DFT results

crystal  symmetry  case  functional  result
CoSrSi  P4/nmm  (0 0 1)-oriented surface, spin polarization neglected  DFT-PBEsol  workfunction 2.64 eV
Fe₂CuGeC₂O₄F₁₂  P-1  -  r2SCAN+rVV10  atomic volume 12.9 Å^3/atom